At the r2SCAN+rVV10 level, the etch step (*O)2SiF2 + HCl(g) → (*O)SiClF2 + *OH (HCl breaking the Si-O back bond; once the site has reacted with 1 HF) on amorphous SiO₂ with a free OH density of 1.4 nm⁻² (Si site, starting coordination 2 F (1.58, 1.58 Å) + 2 O (1.59, 1.60 Å), rupture of the 1.60 Å bond, lateral cell area 1.45 nm²) (remark: one patch of a glass that a learned potential made; one site of one small amorphous model; the surface is metastable, as it has a lower form) shows a slab HOMO energy vs. vacuum before the reaction step of -8.13 eV, a LUMO level of the slab before the etch step (E_vac = 0) of -2.26 eV and a difference in outward supercell dipole between the transition state and the starting surface (TS minus surface) of 0.04 e Å. At the r2SCAN+rVV10 level, the etch step (*Si)Si(OH)3 + H2O(g) + NH3(g) → *SiH + NH3(g) + Si(OH)4(g) (H2O breaking the last Si-Si back bond, with NH3 as the proton's relay; once the site has reacted with 2 H2O) on Si(111), with one H on each top Si atom (1.15 nm² cell) (remark: its k-points omit Γ, so the gap may be too wide; may include the relief of strain in an etched pit) shows a vacuum-aligned highest occupied level of the product slab, free of gaseous products of -5.07 eV and a bottom of the slab's unoccupied states relative to vacuum at the end of the step, with any evolved gas removed of -3.58 eV. At the r2SCAN+rVV10 level, the etch step (*N)2TiF2 + HF(g) → (*N)TiF3 + *NH (HF breaking the Ti-N back bond; once the site has reacted with 1 HF; Ti in place of the reacting Si atom; the site also has a dative bond to *NH2) on β-Si3N4(0001) with 6.0 NH2 and 6.0 NH per nm² (1.50 nm² cell) shows a slab HOMO energy vs. vacuum before the reaction step of -4.66 eV and a LUMO level of the slab before the etch step (E_vac = 0) of -2.15 eV.